Computed values

rhombohedral Bi (R3̄m, No. 166) was studied in DFT (r2SCAN), where its average DOS within approximately ±0.2 eV of the Fermi level equals 0.071 states/eV per atom.
Within DFT-LDA, Si₃CGe₂(100) (I4̄m2, No. 119) (5.4-Å-thick slab) (remark: doubtful: the cell's symmetry or starting geometry may have kept it from a lower structure) is found to have an average DOS within approximately ±0.2 eV of the Fermi level of 0.481 states/eV per atom.